According to r2SCAN meta-GGA, H at the coincidence interface of Cu(111) with bcc Ta(110) (most stable site, one solute atom per 0.78 nm², matched at 14:10 surface cells, rotated by 10.2°, Ta strained by 3.1% and -2.7%) (remark: an idealized interface, with no sites tried inside the Ta) has a nearest Ta neighbor distance of the H solute of 1.93 Å, an atoms-in-molecules (AIM) charge of the H solute atom of -0.71 e and a hydrogen solute atomic volume from Voronoi analysis of 10.3 Å3.